When CrZrHfN₃ (I4mm, tetragonal) is calculated with MACE-MPA-0 (machine-learned potential), the modulus of rigidity (Hill average) is 101.2 GPa, the E_VRH is 266.2 GPa, the C11 is 386.6 GPa, the C12 is 177.0 GPa, the C13 is 148.3 GPa and the C33 is 448.4 GPa.